DFT results

formula, symmetry, system, method, remark, result
ReRh2, Immm, -, DFT-LDA, -, density of electronic states g(E) within roughly 0.2 eV on either side of the Fermi level 0.913 states/eV per atom; average Fermi velocity 4.462 10⁵ m/s
Ag4Cu2Ga, I4/mmm, -, DFT-LDA, -, density of electronic states g(E) within roughly 0.2 eV on either side of the Fermi level 0.282 states/eV per atom
CaRhCoP2, I-4m2, "+4.5% shear, axes [110] and [001]", HSE, "doubtful: the cells may differ in a second way, such as a distortion that only some of them made, so their differences needn't come from the stated change", density of electronic states g(E) within roughly 0.2 eV on either side of the Fermi level 0.323 states/eV per atom; near-EF spin polarization -2.95 %; maximum atom-resolved spin moment 1.677 Bohr magnetons; ΔE vs. the undeformed cell 4.156 meV atom⁻¹; shearing stress 3.369 GPa
Ti3W2Al, P4/mmm, -, BEEF-vdW, -, density of electronic states g(E) within roughly 0.2 eV on either side of the Fermi level 0.982 states/eV per atom